First-principles data

Crystal; Symmetry; Case; Method; Remark; Result
GdO4Ru; C2/c; at 600 K; r²SCAN; -; "κ_lat 3.9 W m⁻¹ K⁻¹; κ_L (isotopically pure) 3.9 W m⁻¹ K⁻¹; lattice thermal conductivity including grain-boundary scattering (100 nm grains) 3.0 W m⁻¹ K⁻¹; phonon thermal diffusivity D_ph 1.2 mm²/s; constant-volume heat capacity 3.14 MJ/(m³ K); heat-capacity-weighted anharmonic linewidth (% of frequency) 3.2"
Cr2NiO6Ti; R3; at 600 K; r²SCAN+U; -; "lattice thermal conductivity along the a axis 8.8 W m⁻¹ K⁻¹; b-axis lattice thermal conductivity 8.8 W m⁻¹ K⁻¹; lattice thermal conductivity along the c axis 8.8 W m⁻¹ K⁻¹"
B-type Ho2O3; -; at 300 K; r²SCAN; -; "κ_lat 4.2 W m⁻¹ K⁻¹; κ_L (isotopically pure) 4.2 W m⁻¹ K⁻¹; lattice thermal conductivity including grain-boundary scattering (100 nm grains) 3.0 W m⁻¹ K⁻¹; phonon thermal diffusivity D_ph 1.7 mm²/s; constant-volume heat capacity 2.52 MJ/(m³ K); heat-capacity-weighted anharmonic linewidth (% of frequency) 3.5"
MgMnGa4Se8; C2; at 600 K; r²SCAN+rVV10; -; "lattice thermal conductivity along the a axis 2.5 W m⁻¹ K⁻¹; b-axis lattice thermal conductivity 3.6 W m⁻¹ K⁻¹; lattice thermal conductivity along the c axis 2.4 W m⁻¹ K⁻¹"
dissakisite-(La) (Al2CaHLaMgO13Si3); -; at 300 K; r²SCAN; -; "lattice thermal conductivity along the a axis 3.2 W m⁻¹ K⁻¹; b-axis lattice thermal conductivity 3.9 W m⁻¹ K⁻¹; lattice thermal conductivity along the c axis 2.5 W m⁻¹ K⁻¹"
delta-Al3Ni2; -; at 600 K; r²SCAN; "metallic, and in good metals electrons carry most of the heat; by r2SCAN, their part is 150 W/(m K) at 300 K; the lattice part leaves out scattering by electrons, so may be too high"; "lattice thermal conductivity along the a axis 6.6 W m⁻¹ K⁻¹; b-axis lattice thermal conductivity 6.6 W m⁻¹ K⁻¹; lattice thermal conductivity along the c axis 6.1 W m⁻¹ K⁻¹"
KNaO5Si2; P21/c; at 300 K; r²SCAN; -; "κ_lat 2.0 W m⁻¹ K⁻¹; κ_L (isotopically pure) 2.1 W m⁻¹ K⁻¹; lattice thermal conductivity including grain-boundary scattering (100 nm grains) 1.8 W m⁻¹ K⁻¹; phonon thermal diffusivity D_ph 0.97 mm²/s; constant-volume heat capacity 2.12 MJ/(m³ K); heat-capacity-weighted anharmonic linewidth (% of frequency) 3.0"
CrSnAsO6; P42nm; at 600 K; r²SCAN+U; -; "lattice thermal conductivity along the a axis 11 W m⁻¹ K⁻¹; b-axis lattice thermal conductivity 11 W m⁻¹ K⁻¹; lattice thermal conductivity along the c axis 13 W m⁻¹ K⁻¹"
LaAgGeTe3; P21/m; at 300 K; r²SCAN+rVV10; -; "κ_lat 0.93 W m⁻¹ K⁻¹; κ_L (isotopically pure) 0.94 W m⁻¹ K⁻¹; lattice thermal conductivity including grain-boundary scattering (100 nm grains) 0.76 W m⁻¹ K⁻¹; phonon thermal diffusivity D_ph 0.67 mm²/s; constant-volume heat capacity 1.39 MJ/(m³ K); heat-capacity-weighted anharmonic linewidth (% of frequency) 4.7"
Cs2PaSe6Y2; C2/m; at 600 K; r²SCAN+rVV10; -; "lattice thermal conductivity along the a axis 0.93 W m⁻¹ K⁻¹; b-axis lattice thermal conductivity 0.90 W m⁻¹ K⁻¹; lattice thermal conductivity along the c axis 0.52 W m⁻¹ K⁻¹"
CaSc2Se4; P2/m; at 300 K; r²SCAN+rVV10; -; "κ_lat 5.9 W m⁻¹ K⁻¹; κ_L (isotopically pure) 6.1 W m⁻¹ K⁻¹; lattice thermal conductivity including grain-boundary scattering (100 nm grains) 4.3 W m⁻¹ K⁻¹; phonon thermal diffusivity D_ph 3.8 mm²/s; constant-volume heat capacity 1.56 MJ/(m³ K); heat-capacity-weighted anharmonic linewidth (% of frequency) 1.3"
LaHfSbO6; P-31c; at 600 K; r²SCAN; -; "κ_lat 3.0 W m⁻¹ K⁻¹; κ_L (isotopically pure) 3.0 W m⁻¹ K⁻¹; lattice thermal conductivity including grain-boundary scattering (100 nm grains) 2.4 W m⁻¹ K⁻¹; phonon thermal diffusivity D_ph 1.1 mm²/s; constant-volume heat capacity 2.67 MJ/(m³ K); heat-capacity-weighted anharmonic linewidth (% of frequency) 3.1"
AsBSi2; I-42d; at 600 K; r²SCAN; -; "κ_lat 37 W m⁻¹ K⁻¹; κ_L (isotopically pure) 37 W m⁻¹ K⁻¹; lattice thermal conductivity including grain-boundary scattering (100 nm grains) 15 W m⁻¹ K⁻¹; phonon thermal diffusivity D_ph 16 mm²/s; constant-volume heat capacity 2.34 MJ/(m³ K); heat-capacity-weighted anharmonic linewidth (% of frequency) 0.51"
BaLa2S4; I-42d; at 600 K; r²SCAN+rVV10; -; "κ_lat 1.1 W m⁻¹ K⁻¹; κ_L (isotopically pure) 1.1 W m⁻¹ K⁻¹; lattice thermal conductivity including grain-boundary scattering (100 nm grains) 0.90 W m⁻¹ K⁻¹; phonon thermal diffusivity D_ph 0.66 mm²/s; constant-volume heat capacity 1.61 MJ/(m³ K); heat-capacity-weighted anharmonic linewidth (% of frequency) 5.0"
Mg2O6TaV; R3; at 300 K; r²SCAN+U; -; "lattice thermal conductivity along the a axis 6.9 W m⁻¹ K⁻¹; b-axis lattice thermal conductivity 6.9 W m⁻¹ K⁻¹; lattice thermal conductivity along the c axis 6.6 W m⁻¹ K⁻¹"
GaAlTe2; P-6m2; at 300 K; r²SCAN+rVV10; -; "lattice thermal conductivity along the a axis 19 W m⁻¹ K⁻¹; b-axis lattice thermal conductivity 19 W m⁻¹ K⁻¹; lattice thermal conductivity along the c axis 1.0 W m⁻¹ K⁻¹"